DFT results

compound & theory & shortest Zn-N distance (centre to ligand) [Å] & longest Zn-N distance (centre to ligand) [Å] & intrinsic atomic orbital charge on the central Zn [e] & Bader charge on the central Zn [e] & distance between the two central atoms [Å] \\
\hline
gaseous [Zn(NCO)2]2 & PBE0-D3(BJ) & 1.802 & 1.983 & 1.49 & 1.28 & 2.891 \\